DFT results

r²SCAN+D3(BJ)-ATM+SOC gives Au4Rb3Cs3I2 (C2/m) a ΔE_mix vs. Immm Cs3Au2I and Immm Rb3Au2I of 3.115 meV/atom.